Computed values

Within r2SCAN, La2RuAgN (P4/mmm, No. 123) is found to have a silver 4d occupation number per atom of 9.7, a band center ε_4d − E_F of occupied Ag states of -5.24 eV, a nitrogen 2p occupation number per atom of 3.9 and a band center ε_2p − E_F of occupied N states of -4.82 eV.

Within r2SCAN, Nb5Cr4Fe (P4/mmm, No. 123) is found to have an abs. cross section per particle volume (small sphere in water, 400–700 nm) of 8.4 μm²/μm³ and an abs. cross section per particle volume (small sphere in water, 700–1350 nm) of 4.4 μm²/μm³.

AgCrZrS4 (P2, No. 3) was studied in r2SCAN, where its shortest Cr–S distance equals 2.43 Å, its shortest Zr–S distance equals 2.51 Å and its shortest Ag–S distance equals 2.57 Å.

Ac2PH2Cl (P-3m1, No. 164) was studied in r2SCAN, where its actinium 6d occupation number per atom equals 1.8, its actinium 5f occupation number per atom equals 0.4, its actinium 5f band centre (filled states only, valence band top at zero) equals -1.93 eV, its phosphorus 3p occupation number per atom equals 3.8, its phosphorus 3p band centre (filled states only, valence band top at zero) equals -0.70 eV and its hydrogen 1s occupation number per atom equals 1.1.

La2Pd3AuSi4 (P-4m2, No. 115) was studied in r2SCAN, where its hyperbolic bandwidth equals 0.00 eV and its mean imaginary part of the interband dielectric function from 800 to 2500 nm equals 27.

Within r2SCAN, ZrZn4 (Fm-3m, No. 225) is found to have a bare intraband plasma frequency ħω_p of 2.37 eV, a lowest plasmon frequency of 14.77 eV, a solar energy absorption of an opaque layer of 44 %, a T_lum (film thickness 10 nm) of 22 % and a mean imaginary part of the interband dielectric function from 800 to 2500 nm of 41.

La6MgAg5 (Immm, No. 71) was studied in r2SCAN, where its Bader partial charge averaged over La sites equals 1.21 e, its Bader partial charge averaged over Mg sites equals -0.03 e and its Bader partial charge averaged over Ag sites equals -1.44 e.

Hf6O (R-3, No. 148) was studied in r2SCAN, where its bare intraband plasma frequency ħω_p equals 2.19 eV, its smallest principal value of unscreened ħω_p equals 2.04 eV, its lowest plasmon frequency equals 16.16 eV, its solar energy absorption of an opaque layer equals 45 %, its T_lum (film thickness 10 nm) equals 21 % and its hyperbolic bandwidth equals 0.00 eV.

Sr2Ni2Ge (C2/c, No. 15) was studied in r2SCAN, where its atomic volume equals 21.9 A^3/atom.

Within r2SCAN, Ni2Pt3Ag (P4/mmm) is found to have an EFG tensor eigenvalue V_zz for Ni of 3.21 ×10²¹ V/m², a η of the EFG at Ni of 0.00, a Ni quadrupolar coupling magnitude of 12.6 MHz, a frequency of the uppermost Ni NQR line of 6.29 MHz, an EFG tensor eigenvalue V_zz for Ag of -2.60 ×10²¹ V/m² and a η of the EFG at Ag of 0.00.

SrMnGaP (P4/nmm) was studied in r2SCAN+rVV10, where its C11 equals 99.2 GPa, its C12 equals 29.4 GPa, its C13 equals 25.5 GPa, its C33 equals 98.1 GPa, its C44 equals 9.0 GPa and its C66 equals 23.2 GPa.

LaYSn (I4/mmm, No. 139) was studied in r2SCAN, where its shortest Y–Sn distance equals 3.25 Å and its shortest La–Sn distance equals 3.38 Å.

Within r2SCAN+SOC, RbK2OBr (P4/mmm, No. 123) is found to have a VB spin splitting of 0.00 meV, a VB spin-splitting coefficient α of 0.00 eV Å, a SOC-induced conduction-band spin splitting of 0.00 meV and a spin-splitting coefficient α_CB of 0.00 eV Å.

Within HSE06, TmNiO3 (Pnma) (remark: 4f levels left out) is found to have a calculated direct gap E_g^dir of 0.15 eV.

Sc2Fe2Co15 (R-3m, No. 166) was studied in r2SCAN, where its unscreened plasma frequency equals 4.16 eV, its rms Fermi velocity ⟨v_F²⟩^(1/2) equals 3.53 ×10⁵ m/s, its resistivity–mean free path product (ρλ) equals 14.5 ×10⁻¹⁶ Ω m², its minimum plasma frequency equals 4.14 eV, its maximum plasma energy ħω_p equals 4.21 eV and its resistivity–mean free path product along the best axis equals 14.3 ×10⁻¹⁶ Ω m².

Within HSE06, Ga2PaBr6 (R-3, No. 148) is found to have a calculated direct gap E_g^dir of 3.14 eV.